Simulation summary

Compound & Space group & Case & Method & Electron affinity [eV] \\
\hline
monoclinic Co3FeP4O16(010) surface & Pm, No. 6 & outermost layer 2 O, subsurface CoFeP2O4, from the bulk band edges & HSE06 & 6.90 \\
orthorhombic HgCs3Cl5(001) surface & Pnma, No. 62 & outermost layer Cl, subsurface Cs, from the bulk band edges & HSE06 & 2.80 \\